a self-trapped hole center in the peroxide configuration (q = +2) in amorphous In-Ga-Zn oxide (1:3:2 cation ratio) (on atoms within a few Å of an O site at the top of the valence band, originally bonded to Ga at 1.82 Å, Zn at 1.91 Å, Zn at 2.07 Å, Fermi level at the conduction band minimum, against the perfect film) was studied in HSE (remark: a learned potential made the glass; not checked against measurements, and a related check on crystals missed; one site in one model), where its E<sub>form</sub>, charge state +2 equals 4.24 eV.

the CHCHC(C)O adsorbate on Ru(10-15) was studied in rev-vdW-DF2, where its total net Bader charge summed over the adsorbate atoms equals -1.31 e, its work function change upon adsorption at one adsorbate per 1.35 nm² equals -0.09 eV and its harmonic ν<sub>max</sub> of the adsorbate equals 3062 1/cm.

Within PBEsol (partly with r2SCAN force constants) + T-matrix and Boltzmann transport, B-site Ga (Ga<sub>B</sub>) in BN in F-43m (neutral, 1e20 defects/cm³) (remark: the same calculation in r2SCAN missed its lab check) is found to have a mean phonon relaxation rate due to defect scattering at 3 THz of 0.80 ns⁻¹, a mean phonon relaxation rate due to defect scattering at 4 THz of 3.7 ns⁻¹, a mean phonon relaxation rate due to defect scattering at 6 THz of 100 ns⁻¹, a mean phonon relaxation rate due to defect scattering at 8 THz of 420 ns⁻¹, a mean phonon relaxation rate due to defect scattering at 12 THz of 73 ns⁻¹ and a mean phonon relaxation rate due to defect scattering at 16 THz of 89 ns⁻¹.

*SiH<sub>3</sub>CH<sub>3</sub> → *CH<sub>3</sub> + *SiH<sub>3</sub> on the Si-terminated (112) facet of tetragonal-phase MoSi<sub>2</sub> was studied in optB88-vdW//rev-vdW-DF2 (remark: not checked against measurements), where its reaction energy for separately adsorbed reactants and products equals -1.08 eV.

A C atom (bonded to H, 2 C and Mg; C-C 1.41 to 1.42 Å, C-Mg 2.46 Å; one of 2 alike) of intact adsorbed MgCp2 on clean α-Al<sub>2</sub>O<sub>3</sub>(0001) surface (coverage 0.73 per nm²) was studied in HSE06 ΔSCF on r2SCAN+rVV10 geometries (remark: not checked against measurements; partly dissociated, with a bond stretched by over 18%), where its C 1s binding energy minus that of C bonded to H, 2 C and Mg in gaseous MgCp2 equals -0.64 eV.

Within r2SCAN ΔSCF on r2SCAN+rVV10 geometries, an F atom (bonded to 3 W of the surface; one of 2 alike) of reacted NF3 (split into N (on W) and 3 × F (on W)) on pristine tungsten (110) substrate (coverage 0.88 per nm²) (remark: its lab check passed, but had no case like this; other products may be lower) is found to have a F 1s core-level binding energy relative to E<sub>F</sub> (calibrated against one experimental peak) of 685.02 eV.

The etch step (*O)2Si(OH)2 + HF(g) + HF(g) → (*O)2SiF(OH) + HF(g) + H2O(g) (HF replacing OH, with a second HF as the proton's relay) on hydroxylated low-quartz SiO<sub>2</sub>(0001) with 9.7 geminal Si-OH per nm² (1.44 nm² cell) was studied in r2SCAN+rVV10 (remark: not checked against measurements), where its co-adsorption energy of both molecules before reaction (negative if bound) equals -1.04 eV, its reaction energy ΔE = E(separated products) − E(separated reactants) equals -0.12 eV, its reaction energy to the adsorbed products, referenced to the separated reactants, excluding desorption equals -1.34 eV and its E<sub>des</sub> of both gaseous products equals 1.22 eV.

atomic Rh adsorbed on Al/Rh-terminated RhAl(110) was studied in rev-vdW-DF2 (remark: this method missed its lab check), where its formation energy against Rh(s) equals 1.03 eV.